{"formula": "Hf3ZrIr4As4", "sg": "P-43m, cubic", "xc": "HSE", "ΔH_f [eV/atom]": -1.11}